Simulation summary

clean (-111) facet of m-HfO2, ligand transfer O* + SF4 → O-SF3* + F*, which hands F to a top Hf atom (originally bonded to 6 O), 1.31 nm² surface cell by rev-vdW-DF2//r2SCAN+rVV10 (remark: not checked against measurements) → ΔE_rxn (separated reactants → product) -1.63 eV, product energy relative to the isolated reactants, at the most favourable site found -1.70 eV
second transition state in the aqueous oxidation of the Si-Si bond of Si(OH)F-Si on an edge of a ten-atom cage cut from silicon and capped with H, as on a (100) face (a cluster model of silicon) by H2O2, 3 further explicit waters, etchant at 1 mol/L, multistep oxidation; at this point: Si-O forms, Si-Si breaks, O-O breaks and H transfer by B3LYP-D4/C-PCM → distance between the central Si and the leaving Si 2.478 angstrom, modulus of the imaginary frequency ω_i 242 cm^-1
V-substituted 2H-WSe2 (P63/mmc, 2% of W replaced, N_V = 3.2×10²⁰ cm⁻³), layered bulk, periodic dopants (q = 0), undoped r2SCAN+rVV10 cell, w/o SOC by r2SCAN on r2SCAN+rVV10 geometries (remark: the same calculation in HSE06 missed its lab check; the sampled k-points may miss some valleys) → optical effective mass of holes m*_opt 0.912 m_0, bare plasma frequency ω_p 0.698 eV
disordered RuO2 layer on Ru(0001), with 3.8 OH per nm² (a model of ruthenium's native oxide), reaction Ru(EtCp)2 → C14H17Ru* + H* (by C-H scission, on the surface's metal atoms; Ru(EtCp)2 = bis(ethylcyclopentadienyl)ruthenium) at a full inhibitor layer of (dimethylamino)trimethylsilane (bound by SiMe3(NMe2) + H* → SiC3H9* + C2H7N; 2.5 per nm²), less one molecule per cell,, 1.57 nm² cell, gas at 10 Pa by transition-state theory on r2SCAN+rVV10 (remark: not checked against measurements; from a constrained structure, not a true saddle; one patch of a glass that a learned potential made; with estimated vibrations) → Arrhenius activation energy of the reaction from the adsorbed state at 250 °C 0.68 eV, log10 of the prefactor of the reaction from the adsorbed state in s⁻¹ at 250 °C 12.6, log10 of the rate constant from the adsorbed state in s⁻¹ at 250 °C 6.0, log10(forward TOF / s⁻¹) at 250 °C, without the back reaction -0.5
β-Si3N4(0001) with 6.0 NH2 and 6.0 NH per nm², reaction N-Ta(NMe2)4* + NH3 → N-Ta(NH2)(NMe2)3* + HNMe2 (co-reactant's ligand exchange; following N-H* + Ta(NMe2)5 → N-Ta(NMe2)4* + HNMe2; the grafted Ta is bonded to one NH of the surface), 1.50 nm² cell by transition-state theory on HSE06-D3(BJ)//r2SCAN+rVV10 (remark: r2SCAN+rVV10 missed its lab check on barriers) → log10 of the gas-surface reaction rate in s⁻¹ per free site at a reactant gas pressure of 1 Torr and 100 °C -6.6, log10 of the gas-surface reaction rate in s⁻¹ per free site at a reactant gas pressure of 1 Torr and 200 °C -4.9, log10 of the gas-surface reaction rate in s⁻¹ per free site at a reactant gas pressure of 1 Torr and 300 °C -3.7, log10 of the gas-surface reaction rate in s⁻¹ per free site at a reactant gas pressure of 1 Torr and 400 °C -2.9, log10 of the rate constant in s⁻¹ from the adsorbed state at 100 °C -0.8, log10 of the rate constant in s⁻¹ from the adsorbed state at 200 °C 1.7
hydrogenated amorphous silicon-carbon alloy (a-SiC:H) with 42 at.% H (model composition Si40C44H60), reaction Si-C + H2O → Si-OH + H-C of one molecule with one Si-C bond, attack at Si with 1 H and 3 C nearest neighbors, breaking a typical 1.86 Å bond to C, which has 4 Si neighbors and bond angles of 95°, 104° and 109° with that bond by r2SCAN+rVV10 (remark: not checked against measurements; the glass is a bond-switching model) → reactant complex energy with respect to the isolated molecule and the empty glass -0.29 eV
electron-impact cracking of CHFI2 gas to CFI2⁺ + H + 2e⁻ by CCSD(T)//ωB97X-D3(BJ) → thermodynamic threshold energy at 0 K 11.65 eV
O vacancy near the interface of SiO2 on Si0.75Ge0.25(001) strained to Si, 4.5 Å from interface 2 in a-SiO2, coordinated by 2 Si by HSE (remark: one site in one model; one charge is only metastable; this method missed its lab check) → ε(+1/0) − E_VBM, Si0.75Ge0.25 -2.13 eV, thermodynamic transition level (+1/0), energy below the conduction band edge of Si0.75Ge0.25 3.05 eV, +1/0 CTL referenced to the VBM of amorphous SiO2 1.99 eV, trap depth below the conduction band of amorphous SiO2, +1/0 transition 5.48 eV
amorphous Ga-Zn mixed oxide with a molar Ga-to-Zn ratio of 5:1, O atom (bonded to 3 Ga at 1.85 to 1.97 Å) (the higher in coupling of 2 such), pristine structure from quench run 2 by LAK on r2SCAN geometries (remark: such values missed their lab check; a learned potential made the glass) → ¹⁷O QCC (C_Q) 5.62 MHz
SF6 adsorbed on Si(111), with one H on each top Si atom, coverage 0.87 per nm², intact by r2SCAN+rVV10 → closest-contact distance between adsorbate F and surface H atoms not bonded to each other 2.82 angstrom, maximum adsorption-induced S–F bond length change 0.002 angstrom
RP-phase Sr5Ti4O13, (001) film at +3% biaxial strain, space group Cmc21, the ideal Ruddlesden-Popper cell's axes a ≤ b by r2SCAN+rVV10 (remark: not checked against measurements) → average polar shift of Ti in the a direction 0.125 angstrom, mean polar displacement Δ_Ti along b 0.125 angstrom, average polar displacement of Ti along c 0.000 angstrom
amorphous In-Ga-Zn oxide (In:Ga:Zn = 3:1:1), O atom (neighbours Zn at 1.93 Å (which has 4 O), Zn at 1.94 Å (4 O), Zn at 1.96 Å (4 O), In at 2.09 Å (5 O); 2.98 Å from the defect) at an O vacancy (charge +2; the missing O was bonded to 2 In and 2 Zn; nearest metals Zn at 2.2 Å, Zn at 2.7 Å, In at 2.9 Å, Ga at 3.1 Å and Ga at 3.1 Å) by r2SCAN with half a core hole (remark: such values missed their lab check; a learned potential made the glass) → E_onset(with defect) − E_onset(without defect) for the same atom's O K-edge absorption -0.28 eV, O K-edge absorption centroid shift relative to the same atom without the defect 0.12 eV
one W atom on free-standing monolayer 1H-MoS2 with a 21.8° tilt boundary of pentagons and heptagons, with Mo-Mo bonds by rev-vdW-DF2 on r2SCAN+rVV10 geometries (remark: not checked against measurements; a trap on the path costs more to leave; leaving the opening costs more) → out-of-plane migration barrier through the layer from the landing site 0.41 eV
one Na atom on free-standing pristine monolayer 1T-SnS2 by HSE06+rVV10 on r2SCAN+rVV10 geometries (remark: the same calculation in r2SCAN+rVV10 missed its lab check) → binding energy at the most stable site, relative to the free atom (positive = bound) 2.20 eV, transition-state energy relative to the isolated atom, for passage through the sheet 1.81 eV
amorphous In-Ga-Zn oxide (In:Ga:Zn = 2:1:1), Zn atom (bonded to 5 O; 2.46 Å from the defect) at interstitial H (charge +1; as a hydroxyl; nearest metals Ga at 2.3 Å, Zn at 2.5 Å, In at 2.7 Å, Ga at 2.7 Å and Zn at 2.8 Å) by LAK on r2SCAN geometries (remark: such values missed their lab check; a learned potential made the glass; the sign means little, as η is near 1) → ⁶⁷Zn quadrupole coupling C_Q (eQV_zz/h) 28.3 MHz
wurtzite-type AlN(0001) capacitor with Si-terminated CoSi2(111) electrodes at zero bias, 8 cation monolayers, fluorite-structured CoSi2 epitaxially strained to the film, atomically sharp interfaces, single domain by PBEsol with a finer k-mesh on r2SCAN+rVV10 geometries (remark: the same calculation in r2SCAN+rVV10 missed its lab check; an electrode reconstructed; includes any change in the interface's bonding) → n-type SBH difference between polarization states (away from minus toward the electrode) -0.39 eV